Simulation summary

[rVV10] Sn3Pt2S10 [C2/m], As_{S} (site 1 of 5), 1 out of 30: substitution energy = 1.86 eV
[LDA] Ir [I4/mmm], As_{Ir}, 1 out of 36 (remark: doubtful: it includes the strain energy of another functional's geometry): substitution energy = 1.34 eV
[r2SCAN] Fe3Al2Si3 [P-1], Sn_{Al} (15-fold site), 1 out of 8 (remark: doubtful): substitution energy = 1.98 eV
[HSE06] SrGa3Al4 [P4/mmm], Ge_{Al}, 1 out of 16 (remark: doubtful): substitution energy = 0.44 eV
[PET-OMat-S (machine-learned potential)] BaMgTe2O7 [Ama2], La_{Ba}, 1 out of 4: substitution energy = -1.29 eV
[r2SCAN] CaCuSn [P4/nmm], Co_{Cu}, 1 out of 8: substitution energy = 0.35 eV
[PBEsol+D3(BJ)] ordered K0.4Li0.6I [C2/m], Na_{Li} (4-fold site), 1 out of 9 (remark: doubtful: it includes the strain energy of another functional's geometry): substitution energy = 0.08 eV
[MACE-MPA-0 (machine-learned potential)] Cu3AlTe4 [P-43m], Co_{Al}, 1 out of 4: substitution energy = 1.25 eV